DFT results

compound	space group	system	method	remark	result
indium gallium zinc oxide	P2/m, no. 10	pair made of N on the O site and Li on the Zn site, Ga and Zn ordered in rows, charge +1, spin 1/2, on the O site with 2 Ga and 2 Zn at a mean 2.03 Å, about C1 symmetry, nucleus: Li with 4 O at 1.85 to 2.05 Å, part of the defect, 3.1 Å from the atom with the most spin	PBEsol on HSE06 geometries	this charge is never the stable one	⁷Li isotropic hyperfine coupling constant -0.08 MHz; dipolar HFCC A<sub>dip</sub> of ⁷Li (A∥ = A<sub>iso</sub> + 2A_dip) 0.57 MHz; C<sub>Q</sub>(⁷Li) -0.10 MHz; spin density integrated over the atom's Voronoi cell 0.000 electrons
isolated Mn adatom on clean β-Mo<sub>2</sub>N(001)	-	-	transition-state theory on rev-vdW-DF2	the same calculation in r2SCAN+rVV10 missed its lab check on barriers	single-path hopping rate in the most favourable direction at 25 °C 510 s⁻¹; single-path hopping rate in the most favourable direction at 100 °C 47000 s⁻¹; single-path hopping rate in the most favourable direction at 250 °C 8.3e+06 s⁻¹; single-path hopping rate in the most favourable direction at 400 °C 1.5e+08 s⁻¹
a-In–Ga–Zn–O with cation ratio In:Ga:Zn = 1:1:2	-	O atom (bonded to 1 In, 1 Ga and 1 Zn; 2.95 Å from the defect) at an O vacancy (charge +2; the missing O was bonded to 2 Ga and 1 Zn; nearest metals Ga at 1.7 Å, Zn at 1.9 Å, Ga at 1.9 Å, Zn at 3.3 Å and In at 3.3 Å)	HSE06 on r2SCAN geometries	such values missed their lab check; a learned potential made the glass; the structure isn't a minimum in HSE06; includes a lasting rearrangement of the glass	electric quadrupole coupling constant C_Q of the O-17 nucleus 5.64 MHz
one added water molecule (whole or as two hydroxyls) in amorphous In-Zn oxide (In:Zn = 2:1)	-	at a site beside a void where it rests at charge 0 as two hydroxyls, with O bonded to Zn at 1.94 Å, In at 2.24 Å, and O bonded to Zn at 2.10 Å, In at 2.21 Å, In at 2.25 Å, Fermi level at the conduction band minimum, against water vapour	HSE06 (relaxed in HSE06)	a learned potential made the glass; not checked against measurements, and a related check on crystals missed; without dispersion; one site in one model	defect formation energy, q = 0 -2.12 eV